At the DFT-PBEsol level, In3BSb4 (space group R-3m, No. 166) (under 6 GPa) shows a mean atomic volume of 22.3 A^3/atom.

At the TM level, CaYPd2As2 (space group P-3m1) shows a mean atomic volume of 20.3 A^3/atom.

According to DFT (r2SCAN), SrNi2SiGe (space group I4mm, No. 107) has a mean atomic volume of 17.3 A^3/atom.

According to r2SCAN+D3(BJ), C8H6N2O2Se4 (space group P-1) has a mean atomic volume of 13.1 A^3/atom.

At the SCAN level, Be3HgSe4 (space group P-43m) shows a mean atomic volume of 19.8 A^3/atom.

At the r2SCAN+SOC level, Pt2In (space group P63/mmc, No. 194) shows a mean atomic volume of 16.9 A^3/atom.

According to DFT (r2SCAN), Ga2B2As3Sb (space group P3m1, No. 156) has a mean atomic volume of 19.3 A^3/atom.

According to hybrid DFT (HSE06), ZrHf2S (space group Cmcm) has a mean atomic volume of 19.0 A^3/atom.